DFT results

Q: What does transition-state theory on r2SCAN+rVV10 (no better than guessing on published processes) give for the initial uptake of MoOF4 with no inhibitor on bare Mo(110) vs. a-Ta<sub>2</sub>O<sub>5</sub> (4.7 OH/nm²) (partial pressure of the precursor: 10 Pa) (remark: this method missed its lab check on sticking probabilities; first steps on ideal surfaces, not a film's selectivity; one patch of a glass that a learned potential made; the slab has a lower form; this approach missed its lab check on selectivity; uptake on Mo(110) may be too high)?
A: The log10 of the uptake rate on Mo(110) over that on Ta2O5 (250 °C) is 0.0, the log10 of the uptake rate on Mo(110) over that on Ta2O5 (400 °C) is 0.0 and the log10 of the uptake rate on Mo(110) over that on Ta2O5 (550 °C) is 0.0.